{"formula": "CHNH* fragmentation step giving CH* + NH* on a TiN(100) slab with an N/Ti mixed termination", "xc": "harmonic transition-state theory on rev-vdW-DF2", "remark": "this method missed its lab check on barriers", "decadic logarithm of the forward rate coefficient in s⁻¹ at 200 °C": -5.0, "decadic logarithm of the forward rate coefficient in s⁻¹ at 300 °C": -1.8, "decadic logarithm of the forward rate coefficient in s⁻¹ at 400 °C": 0.4, "log10 of the reverse rate constant in s⁻¹ at 300 °C, per site at unit coverages": 7.6}
{"formula": "reaction Ru(dmbd)(CO)3* → Ru(CO)3* + dmbd* on Ru(0001) precovered with 7.5 H per nm²", "case": "1.59 nm² cell, dmbd: 2,3-dimethylbutadiene", "xc": "harmonic transition-state theory on RPBE//rev-vdW-DF2", "remark": "a ligand is bound by another atom than usual; DFT didn't follow the whole path; may be too fast, as any rise to the separated fragments isn't counted", "decadic logarithm of the forward rate coefficient in s⁻¹ at 200 °C": 0.5, "decadic logarithm of the forward rate coefficient in s⁻¹ at 300 °C": 2.8, "decadic logarithm of the forward rate coefficient in s⁻¹ at 400 °C": 4.5}
{"formula": "reaction NH* → H* + N* on Si-terminated ZrSi2(021) (axes c < a < b)", "xc": "harmonic transition-state theory on optB88-vdW//rev-vdW-DF2", "remark": "the same calculation in rev-vdW-DF2 missed its lab check on barriers", "decadic logarithm of the forward rate coefficient in s⁻¹ at 200 °C": -0.8, "decadic logarithm of the forward rate coefficient in s⁻¹ at 300 °C": 1.7, "decadic logarithm of the forward rate coefficient in s⁻¹ at 400 °C": 3.4, "log10 of the reverse rate constant in s⁻¹ at 300 °C, per site at unit coverages": 1.2}
{"formula": "SiCl2F(a) → SiClF(a) + Cl(a) on the Si-terminated (111) face of CoSi2", "xc": "harmonic transition-state theory on RPBE//rev-vdW-DF2", "decadic logarithm of the forward rate coefficient in s⁻¹ at 200 °C": 8.7, "decadic logarithm of the forward rate coefficient in s⁻¹ at 300 °C": 9.4, "decadic logarithm of the forward rate coefficient in s⁻¹ at 400 °C": 9.9, "log10 of the reverse rate constant in s⁻¹ at 300 °C, per site at unit coverages": 11.0}
{"formula": "TaBr4* → TaBr3* + Br* on the N-terminated ε-TaN(10-11) surface", "xc": "harmonic transition-state theory on r2SCAN+rVV10//rev-vdW-DF2", "remark": "the same calculation in rev-vdW-DF2 missed its lab check on barriers", "decadic logarithm of the forward rate coefficient in s⁻¹ at 200 °C": 10.4, "decadic logarithm of the forward rate coefficient in s⁻¹ at 300 °C": 10.8, "decadic logarithm of the forward rate coefficient in s⁻¹ at 400 °C": 11.0, "log10 of the reverse rate constant in s⁻¹ at 300 °C, per site at unit coverages": 3.7}
{"formula": "TiCl3* dissociation into TiCl2* and Cl* on the Si-terminated C49-TiSi2(021) surface (a < c < b)", "xc": "harmonic transition-state theory on r2SCAN+rVV10//rev-vdW-DF2", "remark": "the same calculation in rev-vdW-DF2 missed its lab check on barriers; the surface itself rearranges", "decadic logarithm of the forward rate coefficient in s⁻¹ at 200 °C": 7.3, "decadic logarithm of the forward rate coefficient in s⁻¹ at 300 °C": 8.3, "decadic logarithm of the forward rate coefficient in s⁻¹ at 400 °C": 9.0, "log10 of the reverse rate constant in s⁻¹ at 300 °C, per site at unit coverages": 6.3}
{"formula": "CH2CHCHC* → CHCHCHC* + H* on W(110)", "xc": "harmonic transition-state theory on RPBE//rev-vdW-DF2", "decadic logarithm of the forward rate coefficient in s⁻¹ at 200 °C": 11.3, "decadic logarithm of the forward rate coefficient in s⁻¹ at 300 °C": 11.7, "decadic logarithm of the forward rate coefficient in s⁻¹ at 400 °C": 11.9, "log10 of the reverse rate constant in s⁻¹ at 300 °C, per site at unit coverages": 3.8}
{"formula": "the reaction Rh(EtCp)* + O* → Rh(cyclo[C(CHCH3)CHCHCHCH])* + OH* on Rh(111)", "xc": "harmonic transition-state theory on optB88-vdW//rev-vdW-DF2", "remark": "the same calculation in rev-vdW-DF2 missed its lab check on barriers; the barrier may be too low, as DFT didn't follow the whole path", "log10 k_fwd (s⁻¹ per site, unit coverages) at 200 °C": 2.8, "log10 k_fwd (s⁻¹ per site, unit coverages) at 300 °C": 4.6, "log10 k_fwd (s⁻¹ per site, unit coverages) at 400 °C": 5.8, "log10 of the reverse rate constant in s⁻¹ at 300 °C, per site at unit coverages": 6.3}
{"formula": "reaction IrCp(CO)2* → Ir(cyclo[CCHCHCHCH])(CO)2* + H* on Al/Ir-terminated IrAl(110)", "xc": "harmonic transition-state theory on RPBE//rev-vdW-DF2", "decadic logarithm of the forward rate coefficient in s⁻¹ at 200 °C": 4.3, "decadic logarithm of the forward rate coefficient in s⁻¹ at 300 °C": 5.7, "decadic logarithm of the forward rate coefficient in s⁻¹ at 400 °C": 6.8, "log10 of the reverse rate constant in s⁻¹ at 300 °C, per site at unit coverages": 3.3, "log₁₀ of the surface reaction probability per collision from the gas phase at 300 °C": -2.6}
{"formula": "CH2CNCH2(a) → CH2CNCH(a) + H(a) on the Al-terminated (100) face of RuAl", "xc": "harmonic transition-state theory on RPBE//rev-vdW-DF2", "remark": "the barrier may be too low, as DFT didn't follow the whole path", "decadic logarithm of the forward rate coefficient in s⁻¹ at 200 °C": -4.7, "decadic logarithm of the forward rate coefficient in s⁻¹ at 300 °C": -1.5, "decadic logarithm of the forward rate coefficient in s⁻¹ at 400 °C": 0.8, "log10 of the reverse rate constant in s⁻¹ at 300 °C, per site at unit coverages": 3.5}
{"formula": "the reaction CH3N(C)CH2* → CH3NC* + CH2* on Al/Co-terminated CoAl(110)", "xc": "harmonic transition-state theory on optB88-vdW//rev-vdW-DF2", "remark": "the same calculation in rev-vdW-DF2 missed its lab check on barriers; the program warned about an electronic state", "decadic logarithm of the forward rate coefficient in s⁻¹ at 200 °C": 4.1, "decadic logarithm of the forward rate coefficient in s⁻¹ at 300 °C": 5.7, "decadic logarithm of the forward rate coefficient in s⁻¹ at 400 °C": 6.9, "log10 of the reverse rate constant in s⁻¹ at 300 °C, per site at unit coverages": 1.6}
{"formula": "reaction Al(iPr-amd)Cl* → Al(iPr-amd)* + Cl* on Al/Ni-terminated NiAl(110)", "case": "iPr-amd: N,N'-diisopropylacetamidinate", "xc": "harmonic transition-state theory on optB88-vdW//rev-vdW-DF2", "remark": "the same calculation in rev-vdW-DF2 missed its lab check on barriers", "decadic logarithm of the forward rate coefficient in s⁻¹ at 200 °C": 8.5, "decadic logarithm of the forward rate coefficient in s⁻¹ at 300 °C": 9.3, "decadic logarithm of the forward rate coefficient in s⁻¹ at 400 °C": 9.8, "log10 of the reverse rate constant in s⁻¹ at 300 °C, per site at unit coverages": 12.9}
{"formula": "Ir(C2H4)(acac)(ads) → Ir(C2H4)(ads) + acac(ads) on Ir(211)", "case": "acac: acetylacetonate", "xc": "harmonic transition-state theory on RPBE//rev-vdW-DF2", "decadic logarithm of the forward rate coefficient in s⁻¹ at 200 °C": 9.7, "decadic logarithm of the forward rate coefficient in s⁻¹ at 300 °C": 10.2, "decadic logarithm of the forward rate coefficient in s⁻¹ at 400 °C": 10.5, "log10 of the reverse rate constant in s⁻¹ at 300 °C, per site at unit coverages": 2.2}
{"formula": "reaction CH2C* → CH2* + C* on Ni/Si-terminated NiSi(010) (axes b < a < c)", "xc": "harmonic transition-state theory on r2SCAN+rVV10//rev-vdW-DF2", "remark": "the same calculation in rev-vdW-DF2 missed its lab check on barriers", "decadic logarithm of the forward rate coefficient in s⁻¹ at 200 °C": -6.8, "decadic logarithm of the forward rate coefficient in s⁻¹ at 300 °C": -3.3, "decadic logarithm of the forward rate coefficient in s⁻¹ at 400 °C": -0.8, "log10 of the reverse rate constant in s⁻¹ at 300 °C, per site at unit coverages": -2.5}
{"formula": "Ta(CH3)3Cl2(a) + H(a) → Ta(CH3)2Cl2(a) + CH4(a) on Al3Ta(110) (Al-terminated)", "xc": "harmonic transition-state theory on rev-vdW-DF2", "remark": "this method missed its lab check on barriers; an adsorbed state has a lower form, perhaps behind a barrier; a lower minimum lies just before the saddle", "log10 k_fwd (s⁻¹ per site, unit coverages) at 200 °C": 8.2, "log10 k_fwd (s⁻¹ per site, unit coverages) at 300 °C": 8.5, "log10 k_fwd (s⁻¹ per site, unit coverages) at 400 °C": 8.8}
{"formula": "*SiH2N(C(CH3)(NCH3))(CH3) → *SiHN(C(CH3)(NCH3))(CH3) + *H over Co(0001)", "xc": "harmonic transition-state theory on optB88-vdW//rev-vdW-DF2", "remark": "the same calculation in rev-vdW-DF2 missed its lab check on barriers", "decadic logarithm of the forward rate coefficient in s⁻¹ at 200 °C": 11.1, "decadic logarithm of the forward rate coefficient in s⁻¹ at 300 °C": 11.4, "decadic logarithm of the forward rate coefficient in s⁻¹ at 400 °C": 11.6, "log10 of the reverse rate constant in s⁻¹ at 300 °C, per site at unit coverages": 9.9}
{"formula": "MoO2Br(a) → MoOBr(a) + O(a) on the Si-terminated (110) face of Mo3Si", "xc": "harmonic transition-state theory on RPBE//rev-vdW-DF2", "decadic logarithm of the forward rate coefficient in s⁻¹ at 200 °C": 6.1, "decadic logarithm of the forward rate coefficient in s⁻¹ at 300 °C": 7.3, "decadic logarithm of the forward rate coefficient in s⁻¹ at 400 °C": 8.2, "log10 of the reverse rate constant in s⁻¹ at 300 °C, per site at unit coverages": 7.6}
{"formula": "the reaction AlH3* + RhCl3* → AlH3Cl* + RhCl2* on Al/Rh-terminated RhAl(110)", "xc": "harmonic transition-state theory on RPBE//rev-vdW-DF2", "remark": "no saddle, as the path falls straight to the products", "log10 k_fwd (s⁻¹ per site, unit coverages) at 200 °C": 12.4, "log10 k_fwd (s⁻¹ per site, unit coverages) at 300 °C": 12.5, "log10 k_fwd (s⁻¹ per site, unit coverages) at 400 °C": 12.5, "log10 of the reverse rate constant in s⁻¹ at 300 °C, per site at unit coverages": 2.0}
{"formula": "reaction CH3NCH* → CH3N* + CH* on Mo/Si-terminated tetragonal MoSi2(110)", "xc": "harmonic transition-state theory on rev-vdW-DF2", "remark": "this method missed its lab check on barriers", "decadic logarithm of the forward rate coefficient in s⁻¹ at 200 °C": 0.9, "decadic logarithm of the forward rate coefficient in s⁻¹ at 300 °C": 3.1, "decadic logarithm of the forward rate coefficient in s⁻¹ at 400 °C": 4.7, "log10 of the reverse rate constant in s⁻¹ at 300 °C, per site at unit coverages": -6.7}
{"formula": "CH3CH2I* → CH2CH2I* + H* on Mo(110)", "xc": "harmonic transition-state theory on optB88-vdW//rev-vdW-DF2", "remark": "the same calculation in rev-vdW-DF2 missed its lab check on barriers; the path may rise further; only an estimate, as no saddle converged; further bonds break past the saddle", "decadic logarithm of the forward rate coefficient in s⁻¹ at 200 °C": 9.4, "decadic logarithm of the forward rate coefficient in s⁻¹ at 300 °C": 9.9, "decadic logarithm of the forward rate coefficient in s⁻¹ at 400 °C": 10.2, "log₁₀ of the surface reaction probability per collision from the gas phase at 300 °C": 0.0}
{"formula": "the reaction CCC* → C2* + C* on Ni-terminated δ-Ni2Si(100) (axes b < a < c)", "xc": "harmonic transition-state theory on rev-vdW-DF2", "remark": "this method missed its lab check on barriers; the surface itself rearranges", "decadic logarithm of the forward rate coefficient in s⁻¹ at 200 °C": -1.8, "decadic logarithm of the forward rate coefficient in s⁻¹ at 300 °C": 0.8, "decadic logarithm of the forward rate coefficient in s⁻¹ at 400 °C": 2.6, "log10 of the reverse rate constant in s⁻¹ at 300 °C, per site at unit coverages": 0.9}
{"formula": "dissociation of adsorbed MoO(NH3) into adsorbed Mo(NH3) and O on Mo/N-terminated β-Mo2N(001)", "xc": "harmonic transition-state theory on RPBE//rev-vdW-DF2", "decadic logarithm of the forward rate coefficient in s⁻¹ at 200 °C": 1.9, "decadic logarithm of the forward rate coefficient in s⁻¹ at 300 °C": 3.9, "decadic logarithm of the forward rate coefficient in s⁻¹ at 400 °C": 5.4, "log10 of the reverse rate constant in s⁻¹ at 300 °C, per site at unit coverages": 10.8}
{"formula": "reaction Al(C2H5)3Cl* + Ti(N(CH3)2)2Cl* → Ti(N(CH3)2)2(C2H5)Cl* + Al(C2H5)2Cl* on Al-terminated γ-TiAl(110)", "xc": "harmonic transition-state theory on r2SCAN+rVV10//rev-vdW-DF2", "remark": "the same calculation in rev-vdW-DF2 missed its lab check on barriers; DFT didn't follow the whole path; the slab's lower magnetic state isn't used", "log10 k_fwd (s⁻¹ per site, unit coverages) at 200 °C": -0.6, "log10 k_fwd (s⁻¹ per site, unit coverages) at 300 °C": 1.6, "log10 k_fwd (s⁻¹ per site, unit coverages) at 400 °C": 3.3, "log10 of the reverse rate constant in s⁻¹ at 300 °C, per site at unit coverages": -0.3}
{"formula": "the reaction CH2C(O)N* → CH2* + NCO* on Cu(111)", "xc": "harmonic transition-state theory on optB88-vdW//rev-vdW-DF2", "remark": "the same calculation in rev-vdW-DF2 missed its lab check on barriers", "decadic logarithm of the forward rate coefficient in s⁻¹ at 200 °C": 6.1, "decadic logarithm of the forward rate coefficient in s⁻¹ at 300 °C": 7.5, "decadic logarithm of the forward rate coefficient in s⁻¹ at 400 °C": 8.5, "log10 of the reverse rate constant in s⁻¹ at 300 °C, per site at unit coverages": 2.8}